Calculated properties

AuGe5Se4 [I4/mmm, No. 139] by DFT-r2SCAN => enthalpy of formation -0.07 eV atom⁻¹
C9H14O3 [P-1, No. 2] by r²SCAN+rVV10 => enthalpy of formation -0.32 eV atom⁻¹